DFT results

crystal; space group; case; method; surface energy [J/m²]
MgMnF₄(001); C2/c; 3.6 Å thick film; PBEsol; 0.46